Computed values

Compound & Space group & System & Theory & Near-Fermi-level density of states (DOS, window half-width ≈ 0.4 eV) [states/eV per atom] \\
\hline
Sc2HfZr4Ti & P4/mmm & neutral He interstitial, 32-atom cell & PBEsol & 1.347 \\